DFT results

crystal & symmetry & method & Hill-averaged shear modulus G_H [GPa] & isotropic Young's modulus in the Voigt–Reuss–Hill (VRH) scheme [GPa] \\
\hline
ZrTaSiGe & Pm, monoclinic & PET-MAD-S 1.6 (machine-learned potential) & 81.37 & 207.6 \\